Calculated properties

Compound  Symmetry  Method  Atomic volume [Å³/atom]
Co2NiRh  No. 82  r2SCAN  11.7